Computed values

When randomly placed Al vacancies in Al₃Ir (space group P6₃/mmc, #194) (Al-site fraction 8%, overall site fraction 6.2/100, no phonons, direction-averaged) is calculated with PBEsol + Kubo-Greenwood (remark: not checked against measurements; over 15% unsure, as the sampled cells differ; the perfect host distorts too), the residual resistivity is 83.8 μΩ cm and the residual resistivity per defect concentration is 13 μΩ cm per % of sites. We ran r²SCAN + Kubo-Greenwood on PBEsol geometries on randomly placed Ni vacancies in Ni2Si (space group Pnma) (12.0 per 100 lattice sites, or 18% of the Ni sites, atoms at rest, averaged over directions) (remark: not checked against measurements) and found that its residual resistivity is 82.8 μΩ cm and its residual resistivity per defect concentration is 6.9 μΩ cm per % of sites. When randomly placed Al atoms on Ti sites in TiN (titanium(III) nitride) (space group Fm3̄m, #225) (Ti-site fraction 12%, overall site fraction 5.8/100, no phonons, direction-averaged) is calculated with LDA + Kubo-Greenwood on PBEsol geometries (remark: not checked against measurements), the residual resistivity is 26.5 μΩ cm and the residual resistivity per defect concentration is 4.6 μΩ cm per % of sites. We ran PBEsol + Kubo-Greenwood on randomly placed Si atoms on Ti sites in Ti (titanium) (space group P6₃/mmc, #194) (defect-to-lattice-site ratio 6.2:100, frozen ions, orientationally averaged) (remark: not checked against measurements) and found that its residual resistivity is 112 μΩ cm and its residual resistivity per defect concentration is 18 μΩ cm per % of sites. When randomly placed Si atoms on Zr sites in ZrN (space group Fm-3m) (12.0 per 100 lattice sites, or 24% of the Zr sites, atoms at rest, averaged over directions) is calculated with LDA + Kubo-Greenwood on PBEsol geometries (remark: not checked against measurements; the lattice partly rebuilt itself on relaxing), the residual resistivity is 161 μΩ cm and the residual resistivity per defect concentration is 13 μΩ cm per % of sites. We ran PBEsol + Kubo-Greenwood on randomly placed Ru atoms on Ta sites in TaC (tantalum(IV) carbide) (space group Fm3̄m, #225) (Ta-site fraction 6%, overall site fraction 2.9/100, no phonons, direction-averaged) (remark: not checked against measurements) and found that its residual resistivity is 48.7 μΩ cm and its residual resistivity per defect concentration is 17 μΩ cm per % of sites. When randomly placed B atoms on C sites in WC (tungsten monocarbide) (space group P6̄m2, #187) (C-site fraction 24%, overall site fraction 11.8/100, no phonons, direction-averaged) is calculated with LDA + Kubo-Greenwood on PBEsol geometries (remark: not checked against measurements; the extrapolation to zero broadening is over 20% unsure), the residual resistivity is 29.1 μΩ cm and the residual resistivity per defect concentration is 2.5 μΩ cm per % of sites. We ran r²SCAN + Kubo-Greenwood on PBEsol geometries on structurally amorphous Mo₃₅Al₆₅ (melt-quench model, fixed atomic positions) (remark: this method missed its lab check on glasses; a learned potential made the glass) and found that its residual resistivity is 258 μΩ cm. When randomly placed Si atoms on Pt sites in PtSi (space group Pnma) (12.0 per 100 lattice sites, or 24% of the Pt sites, atoms at rest, averaged over directions) is calculated with LDA + Kubo-Greenwood on PBEsol geometries (remark: not checked against measurements; the perfect host distorts too; part may come from the host's own distortion; the lattice partly rebuilt itself on relaxing; a cell changed shape, which a film might not allow; not fully relaxed), the residual resistivity is 203 μΩ cm and the residual resistivity per defect concentration is 17 μΩ cm per % of sites. We ran LDA + Kubo-Greenwood on PBEsol geometries on randomly placed interstitial N atoms in NiSi₂ (nickel disilicide) (space group Fm3̄m, #225) (defect-to-lattice-site ratio 2.9:100, frozen ions, orientationally averaged) (remark: not checked against measurements; over 15% unsure, as the sampled cells differ) and found that its residual resistivity is 56.3 μΩ cm and its residual resistivity per defect concentration is 19 μΩ cm per % of sites. When randomly placed interstitial N atoms in W (wolfram) (space group Im3̄m, #229) (defect-to-lattice-site ratio 3.0:100, frozen ions, orientationally averaged) is calculated with LDA + Kubo-Greenwood on PBEsol geometries (remark: not checked against measurements; spin-orbit coupling, which is left out, would probably raise it), the residual resistivity is 21.2 μΩ cm and the residual resistivity per defect concentration is 7.1 μΩ cm per % of sites. We ran r²SCAN + Kubo-Greenwood on PBEsol geometries on randomly placed Si atoms on Ta sites in TaSi₂ (tantalum disilicide) (space group P6₂22, #180) (Ta-site fraction 17%, overall site fraction 5.8/100, no phonons, direction-averaged) (remark: not checked against measurements; many defects may have changed form on relaxing) and found that its residual resistivity is 170 μΩ cm and its residual resistivity per defect concentration is 29 μΩ cm per % of sites. We ran r²SCAN + Kubo-Greenwood on PBEsol geometries on randomly placed Al atoms on Ru sites in RuAl (ruthenium monoaluminide) (space group Pm3̄m, #221) (Ru-site fraction 24%, overall site fraction 11.8/100, no phonons, direction-averaged) (remark: not checked against measurements) and found that its residual resistivity is 124 μΩ cm and its residual resistivity per defect concentration is 11 μΩ cm per % of sites. We ran PBEsol + Kubo-Greenwood on randomly placed Al vacancies in Al3Zr (space group I4/mmm) (D023 structure, 5.8 per 100 lattice sites, or 8% of the Al sites, atoms at rest, averaged over directions) (remark: not checked against measurements) and found that its residual resistivity is 123 μΩ cm and its residual resistivity per defect concentration is 21 μΩ cm per % of sites. When randomly placed Pd atoms on Si sites in PdSi (space group Pnma) (6.2 per 100 lattice sites, or 12% of the Si sites, atoms at rest, averaged over directions) is calculated with LDA + Kubo-Greenwood on PBEsol geometries (remark: not checked against measurements; a cell changed shape, which a film might not allow), the residual resistivity is 95.5 μΩ cm and the residual resistivity per defect concentration is 15 μΩ cm per % of sites. We ran PBEsol + Kubo-Greenwood on randomly placed B atoms on Si sites in TiSi2 (space group Fddd) (11.9 per 100 lattice sites, or 18% of the Si sites, atoms at rest, averaged over directions) (remark: not checked against measurements) and found that its residual resistivity is 78.8 μΩ cm and its residual resistivity per defect concentration is 6.6 μΩ cm per % of sites. We ran r²SCAN + Kubo-Greenwood on PBEsol geometries on randomly placed Mo vacancies in MoSi₂ (moly disilicide) (space group I4/mmm, #139) (Mo-site fraction 10%, overall site fraction 3.2/100, no phonons, direction-averaged) (remark: not checked against measurements; over 15% unsure, as the sampled cells differ; the extrapolation to zero broadening is over 20% unsure; the cells have too few levels near the Fermi level for a sure extrapolation; the true value may be far higher, owing to localization; the host has few or slow carriers, so it may be off severalfold) and found that its residual resistivity is 710 μΩ cm and its residual resistivity per defect concentration is 220 μΩ cm per % of sites. We ran LDA + Kubo-Greenwood on PBEsol geometries on randomly placed interstitial O atoms in IrAl (space group Pm3̄m, #221) (defect-to-lattice-site ratio 2.8:100, frozen ions, orientationally averaged) (remark: not checked against measurements; spin-orbit coupling, which is left out, would probably raise it) and found that its residual resistivity is 88.4 μΩ cm and its residual resistivity per defect concentration is 31 μΩ cm per % of sites. When amorphous Al2Ti (melt-quenched, atoms at rest) is calculated with PBEsol + Kubo-Greenwood (remark: the same calculation in r2SCAN missed its lab check on glasses; a learned potential made the glass), the residual resistivity is 180 μΩ cm. When randomly placed Al vacancies in HfAl (space group Cmcm, #63) (Al-site fraction 12%, overall site fraction 6.2/100, no phonons, direction-averaged) is calculated with r²SCAN + Kubo-Greenwood on PBEsol geometries (remark: not checked against measurements), the residual resistivity is 100 μΩ cm and the residual resistivity per defect concentration is 16 μΩ cm per % of sites. We ran r²SCAN + Kubo-Greenwood on PBEsol geometries on randomly placed interstitial B atoms in Ta (elemental tantalum) (space group Im3̄m, #229) (defect-to-lattice-site ratio 6.0:100, frozen ions, orientationally averaged) (remark: not checked against measurements) and found that its residual resistivity is 34.5 μΩ cm and its residual resistivity per defect concentration is 5.8 μΩ cm per % of sites. When amorphous TiSi (melt-quenched, atoms at rest) is calculated with r²SCAN + Kubo-Greenwood on PBEsol geometries (remark: this method missed its lab check on glasses; a learned potential made the glass), the residual resistivity is 203 μΩ cm. When structurally amorphous Ru₈₀O₂₀ (melt-quench model, fixed atomic positions) is calculated with LDA + Kubo-Greenwood on PBEsol geometries (remark: the same calculation in r2SCAN missed its lab check on glasses; a learned potential made the glass), the residual resistivity is 121 μΩ cm. When randomly placed Pt atoms on Al sites in PtAl (space group P2₁3, #198) (Al-site fraction 12%, overall site fraction 6.2/100, no phonons, direction-averaged) is calculated with PBEsol + Kubo-Greenwood (remark: not checked against measurements; the host has few or slow carriers, so it may be off severalfold; spin-orbit coupling, which is left out, would probably raise it), the residual resistivity is 101 μΩ cm and the residual resistivity per defect concentration is 16 μΩ cm per % of sites.